r2SCAN+rVV10 run on one Mo atom on a free-standing pristine MoSe₂ monolayer with the trigonal prismatic 1H structure, at its deepest site (remark: a lower state that displaces an atom of the sheet isn't counted) finished: out-of-plane distance from the centre plane of the sheet = 0.00 Å, electrons lost by Mo according to Bader charge analysis = 0.91 e, Hirshfeld spin moment of Mo = 0.00 μ_B, net spin magnetization = 0 μ_B, closest Mo–Se distance = 2.49 Å, nearest-neighbour Mo-Mo distance = 2.53 Å
r2SCAN+rVV10 run on one Cr atom on free-standing monolayer 1H-MoSe2 with two neighbouring empty Se columns, at its deepest site finished: out-of-plane distance from the centre plane of the sheet = 1.71 Å, electrons lost by Cr according to Bader charge analysis = 0.84 e, Hirshfeld spin moment of Cr = 3.54 μ_B, net spin magnetization = 4 μ_B, closest Cr–Se distance = 2.46 Å, closest Cr–Mo distance = 2.60 Å
r2SCAN+rVV10 run on one Ne atom on free-standing monolayer h-BN with a six-atom hole (one ring) whose 6 rim atoms each carry one H, at the transition state for passing through finished: out-of-plane distance from the sheet's midplane = 0.11 Å, in-plane offset d_∥ relative to the defect center = 0.13 Å, atoms-in-molecules (Bader) charge of the neon atom = -0.04 e, nearest-neighbor distance from guest Ne to sheet H = 1.95 Å, pore widening, taken as the average in-plane shift of the nearest atoms away from the guest = 0.08 Å, max. atomic displacement (sheet) = 1.19 Å
r2SCAN+rVV10 run on single Ni atom on unsupported 1H-phase WS₂ monolayer with a pore left by removing one W and its full shell of six S, where it lands (remark: this method missed its lab check) finished: out-of-plane distance from the centre plane of the sheet = 0.00 Å
r2SCAN+rVV10 run on one Pb atom on free-standing graphene with a six-atom hole (one ring) whose 6 rim atoms each carry one H, where it lands (remark: this method missed its lab check) finished: out-of-plane distance from the centre plane of the sheet = 2.03 Å
r2SCAN+rVV10 run on one Re atom on a free-standing 1H-WS₂ monolayer with a top-bottom S vacancy pair at the closest possible separation, at the transition state for passing through finished: out-of-plane distance from the centre plane of the sheet = 0.08 Å, electrons lost by Re according to Bader charge analysis = -0.27 e, Hirshfeld spin moment of Re = 0.36 μ_B, net spin magnetization = 1 μ_B, closest Re–W distance = 2.22 Å, closest Re–S distance = 2.69 Å
r2SCAN+rVV10 run on one Pt atom on free-standing monolayer 1H-MoS2 with a 21.8° tilt boundary of pentagons and heptagons, with S-S bonds, at the transition state for passing through finished: out-of-plane distance from the centre plane of the sheet = 0.66 Å, electrons lost by Pt according to Bader charge analysis = -0.12 e, Hirshfeld spin moment of Pt = 0.16 μ_B, net spin magnetization = 0 μ_B, closest Pt–S distance = 2.24 Å, closest Pt–Mo distance = 2.65 Å
r2SCAN+rVV10 run on single W atom on freestanding pristine monolayer GaSe, where it lands (remark: this method missed its lab check) finished: out-of-plane distance from the centre plane of the sheet = 4.26 Å